According to hybrid DFT (HSE06), Au2HgGeS4 in #31 has a D_calc of 6.771 g/cm3, an avg. NN distance rNN of 2.294 Å, an a-axis lattice constant of 7.822 Å, a lattice parameter b of 7.421 Å, a lattice constant c of 6.721 Å and a mean distance d_avg of the 4 nearest atoms from the Au site of 2.667 Å.